Calculated properties

Within Tersoff (force field), rhombohedral GeSi13 (space group #160) (+2% biaxial strain in the (0001) plane) is found to have a strain energy of 10.38 meV per atom and a half-trace of the in-plane stress tensor (compression negative) of 4.012 GPa.